r2SCAN+rVV10 predicts that Nb3Pt(100) on top of Sb2S3(100) (remark: this method failed a lab check: work of separation) has a work of separation of 2.95 J/m².

r2SCAN+rVV10 predicts that Fm-3m La(100) on F-43m BN(100), fit 2 (remark: this method failed a lab check: work of separation) has a work of separation of 3.71 J/m².

r2SCAN+rVV10 with HSE06 band edges predicts that Cu3TaTe4(100)/NaBr(100) has a valence offset (film less substrate) of 2.43 eV and a conduction offset (film less substrate) of -1.28 eV.

r2SCAN+rVV10 predicts that Ir(111) bonded to Bi2O3(010) has a spacing of 2.10 Å.

r2SCAN+rVV10 gives Cs2ZrCl6(111) on top of Bi2Te3(0001) a work of separation of 0.185 J/m², a shortest distance across of 3.81 Å and an interface dipole of -0.194 eV.

r2SCAN+rVV10 with HSE06 band edges predicts that P63/mmc Tm(0001) on F-43m InP(110) (remark: this method failed a lab check: a barrier's change between two metals on one substrate; 4f levels left out) has an electron barrier of 0.188 eV and a hole barrier of 1.19 eV.

r2SCAN+rVV10 with HSE06 band edges predicts that LaNi2(100) on MgS(100) (remark: this method failed a lab check: a barrier's change between two metals on one substrate) has an electron barrier of 1.01 eV and a hole barrier of 2.83 eV.

r2SCAN+rVV10 predicts that TiIr3(111) on top of Pt(111) has a work of separation of 5.33 J/m², a shortest distance across of 2.70 Å and a contact potential of -0.853 eV.

r2SCAN predicts that Cr/CdTe(110) has an interface energy of 2.14 J/m².

r2SCAN+rVV10 gives a CF/HfS3 van der Waals heterostructure a binding energy of 14.6 meV/Å², a spacing of 3.04 Å and an interface dipole of -0.0610 eV.

r2SCAN+rVV10 with HSE06 band edges predicts that MnGa(001) on perovskite CaSnO3(010) (remark: this method failed a lab check: a barrier's change between two metals on one substrate) has an electron barrier of 1.10 eV and a hole barrier of 3.11 eV.

r2SCAN+rVV10 with HSE06 band edges gives SrBr2(001)/Si(100), coincidence cell 2 a valence offset (film less substrate) of -3.30 eV and a conduction offset (film less substrate) of 1.10 eV.